DFT results

formula & symmetry & case & theory & remark & electronic density of states near the Fermi level (within about 0.2 eV) [states/eV per atom] \\
\hline
RhCu & P63/mmc & on the lattice of CoCu & DFT (PBEsol) & doubtful & 1.217 \\